Simulation summary

Compound; Symmetry; Case; Method; Remark; Defect formation energy [eV]
InAl3Sb4; I-42m; neutral In-on-Al antisite (site 2 of 2), 32-atom cell, from the pure elements; HSE06; doubtful: it includes the strain energy of another functional's geometry; 0.21
Ba2Pd4Zn3Ga; P-4m2; neutral Zn-on-Pd antisite (site 3 of 3), 30-atom cell, from the pure elements; PET-OMAD-S (machine-learned potential); -; 1.03
MgNiSi; I4/mmm; neutral Si-on-Mg antisite, 30-atom cell, from the pure elements; r2SCAN; -; 0.90
Mo₁₃W₂; No. 2; neutral V(Mo) (site 5 of 7), molybdenum-rich, 30 atoms/cell; PBEsol; -; 3.21
LaYOs4; F-43m; neutral La vacancy, 48-atom cell, from the pure elements; r2SCAN; -; 3.32
ZnCoY₂; No. 123; neutral Y(Zn), relative to the pure elements, supercell of 32 atoms; MACE-MPA-0 (machine-learned potential); -; 1.95
FrInO2; I-42d; neutral In vacancy, 32-atom cell, from the pure elements; r²SCAN+D3(BJ); doubtful: it includes the strain energy of another functional's geometry; 8.52
GaAl5P6; P31m; neutral P vacancy (site 1 of 3), 36-atom cell, from the pure elements; r2SCAN; doubtful; 4.36
InZn₄Pt₃La₂; No. 115; neutral Pt(Zn) (site 2 of 3), relative to the pure elements, supercell of 30 atoms; r2SCAN; -; -0.14
GaSb; No. 136; neutral V(Sb), gallium-rich, 32 atoms/cell; BEEF-vdW; doubtful; 1.89
Sn₂Mo₃V₃; No. 155; neutral Vac(V), relative to the pure elements, supercell of 32 atoms; PBEsol; -; 2.67
Ni₅Si₂; No. 66; neutral V(Ni) (12-fold site), silicon-rich, 28 atoms/cell; r2SCAN; -; 0.57
Ba2AgCu; R3m; neutral Cu vacancy, 28-atom cell, from the pure elements; HSE06; doubtful: it includes the strain energy of another functional's geometry; 0.35
CdZn7Se2Te6; Pmm2; neutral Cu interstitial, 32-atom cell, from the pure elements; SG4; doubtful: it includes the strain energy of another functional's geometry; 1.88
Pd₉Ta₂Mg; No. 123; neutral Ta(Pd) (site 3 of 4), relative to the pure elements, supercell of 24 atoms; PBEsol; -; 1.17
Sn₂Pd₆Te; No. 189; neutral Pd(Sn), relative to the pure elements, supercell of 27 atoms; PET-OMat-S (machine-learned potential); -; 1.35
Mg2Zn2Se3Te; Cm; neutral Zn vacancy (next to 4 Se), 32-atom cell, from the pure elements; LDA; doubtful: it includes the strain energy of another functional's geometry; 3.49
AlIn₂Sc₃N₆; No. 164; neutral Al(In), relative to the pure elements, supercell of 36 atoms; HSE06; doubtful: it includes the strain energy of another functional's geometry; -2.50
Ru₆NbTa₂Ti₃; No. 99; neutral V(Ti) (site 1 of 3), relative to the pure elements, supercell of 24 atoms; WC; doubtful: it includes the strain energy of another functional's geometry; 2.48
Zn₆S₅Se; No. 21; neutral V(S) (site 2 of 3), relative to the pure elements, supercell of 24 atoms; MACE-MPA-0 (machine-learned potential); -; 3.63
NiCo₃Si₂; No. 31; neutral Ni(Si) (next to 8 Co and 2 Ni), relative to the pure elements, supercell of 24 atoms; PBEsol; -; 2.44
Cu₄AgTi₃; No. 25; neutral Cu(Ag), relative to the pure elements, supercell of 32 atoms; AM05; doubtful: it includes the strain energy of another functional's geometry; -0.16
Ga₅InP₄As₂; No. 6; neutral V(Ga) (site 3 of 5), relative to the pure elements, supercell of 24 atoms; vdW-DF-C09; doubtful: it includes the strain energy of another functional's geometry; 2.51
PdLa₃; No. 63; neutral V(La) (14-fold site), palladium-rich, 24 atoms/cell; r²SCAN+SOC; doubtful: it includes the strain energy of another functional's geometry; 1.15